First-principles data

Si/Si0.3125Ge0.59375Sn0.09375, strained to Ge (001) by HSE06+SOC → E_c(second layer) - E_c(first layer) 0.770 eV, E_v(first layer) - E_v(second layer) -0.401 eV, calculated bandgap of the first layer 0.469 eV, calculated bandgap of the second layer 0.838 eV
ZnTe (110) (F-43m)/KNdTe2 (10-11) (R-3m) stack by r2SCAN+rVV10 → work of separation 0.198 J m-2, shortest distance across the interface 2.73 Å, interface dipole barrier 0.903 eV